According to HSEsol, a manganese dopant on a niobium site in lithium niobite (LiNbO₂) (site fraction 1/8) has a theoretical E_gap (HOMO-LUMO) of 0.493 eV, a total magnetic moment per cell of 2 μ_B and a highest spin moment of any atom of 3.825 μ_B.

At the DFT (r2SCAN) level, neutral antisite tin on the germanium sublattice (next to 4 Si) in Si₃Ge₂Sn (Pmm2, No. 25) (cell size N_atoms = 24) shows a theoretical E_gap (HOMO-LUMO) of 0.167 eV.

According to hybrid DFT (HSE06), a molybdenum dopant on a silicon site in dimagnesium silicate (P3̄m1, No. 164) (site fraction 1/6) has a theoretical E_gap (HOMO-LUMO) of 2.916 eV, a total magnetic moment per cell of 2 μ_B and a highest spin moment of any atom of 1.081 μ_B.

At the hybrid DFT (HSE06) level, P substituting for Ni in BaNiO3 (P63mc) (16.7% P) shows a theoretical E_gap (HOMO-LUMO) of 1.129 eV and a total magnetic moment per cell of 1 μ_B.

According to vdW-DF3-opt2, neutral antisite aluminum on the gallium sublattice (site 3 of 3) in InGa₃Al₃As₇ (Cm, No. 8) (cell size N_atoms = 42) has a theoretical E_gap (HOMO-LUMO) of 0.199 eV.

According to DFT (LDA), an arsenic dopant on a tellurium site (next to 1 In and 2 Sb) in a sheet of BiInSb₂Te₆ (site fraction 1/12) has a theoretical E_gap (HOMO-LUMO) of 0.000 eV.

At the DFT (PBEsol) level, Pb substituting for As in IrAs3 (Im-3) (1 in 24) shows a theoretical E_gap (HOMO-LUMO) of 0.000 eV.

Experiment gives AgInS2 (I-42d) a band gap of 1.9 eV (chalcopyrite, 298 K, low-temperature form). According to DFT (LDA), chalcopyrite silver indium disulfide (I4̄2d, No. 122) has a theoretical E_gap (HOMO-LUMO) of 0.183 eV and a theoretical maximum gap around the Fermi energy of 0.389 eV.

At the hybrid DFT (HSE06) level, Sb substituting for Si in Ag4SiO4 (P42/n) (1 in 4) shows a theoretical E_gap (HOMO-LUMO) of 0.000 eV.

At the HSEsol level, a neutral H interstitial in WMo3S6Se2 (Imm2) (24-atom cell) shows a theoretical E_gap (HOMO-LUMO) of 0.000 eV.

At the BLYP level, an antimony dopant on an indium site in TlSe-type In₀.₅Ga₀.₅Te (site fraction 1/8) shows a theoretical E_gap (HOMO-LUMO) of 0.000 eV.

According to DFT (r2SCAN), an antimony dopant on a calcium site in LiCa₄B₃N₆ (Im3̄m, No. 229) (12.5% Sb doping) has a theoretical E_gap (HOMO-LUMO) of 0.000 eV.